DFT results

ZrCo4Ni in F-43m by r²SCAN => lightness (L*) 80, CIELAB a* 3, CIELAB b* -4, metric chroma C*_ab 5
orthorhombic HfCuB in Cmcm, orthorhombic by r²SCAN => lightness (L*) 74, CIELAB a* 3, CIELAB b* 1, metric chroma C*_ab 3
RuRhCuGe in F-43m by r²SCAN => lightness (L*) 76, CIELAB a* -1, CIELAB b* 2, metric chroma C*_ab 2
orthorhombic NbPt6Cu5 in Cmmm, orthorhombic by r²SCAN => lightness (L*) 83, CIELAB a* -2, CIELAB b* 2, metric chroma C*_ab 2
orthorhombic MgTi5Rh6 in Immm, orthorhombic by r²SCAN => lightness (L*) 73, CIELAB a* 0.00, CIELAB b* -3, metric chroma C*_ab 3
tetragonal La2Pd4Al3Ge in P-4m2, tetragonal by r²SCAN => lightness (L*) 81, CIELAB a* -1, CIELAB b* 11, metric chroma C*_ab 11
orthorhombic La2InBi in Cmcm, orthorhombic by r2SCAN+rVV10 => lightness (L*) 71, CIELAB a* 1, CIELAB b* 1, metric chroma C*_ab 1
Au6ZnSn2 in Cmmm by r²SCAN => lightness (L*) 90, CIELAB a* 0.00, CIELAB b* 2, metric chroma C*_ab 2
tetragonal Rh4CuZn3 in I4/mmm, tetragonal by r²SCAN => lightness (L*) 76, CIELAB a* 0.00, CIELAB b* -4, metric chroma C*_ab 4
tetragonal Mg2Ag2Zn5Al in P4/mbm, tetragonal by r²SCAN => lightness (L*) 91, CIELAB a* 1, CIELAB b* 0.00, metric chroma C*_ab 1
Mg3RhGa3 in C2/m by r²SCAN => lightness (L*) 84, CIELAB a* 2, CIELAB b* 0.00, metric chroma C*_ab 2
hexagonal CaNi6Si4 in P-6m2, hexagonal by r²SCAN => lightness (L*) 77, CIELAB a* -3, CIELAB b* 7, metric chroma C*_ab 7
tetragonal MgNi2Zn2 in P4/mbm, tetragonal by r²SCAN => lightness (L*) 80, CIELAB a* 0.00, CIELAB b* 15, metric chroma C*_ab 15
monoclinic Nb2PdSn in P21/m, monoclinic by r²SCAN => lightness (L*) 81, CIELAB a* 1, CIELAB b* 3, metric chroma C*_ab 3
orthorhombic PtSi by r²SCAN => lightness (L*) 70, CIELAB a* 0.00, CIELAB b* -3, metric chroma C*_ab 3
hexagonal Sc4PbC2S in P-6m2, hexagonal by r²SCAN => lightness (L*) 73, CIELAB a* 1, CIELAB b* 7, metric chroma C*_ab 7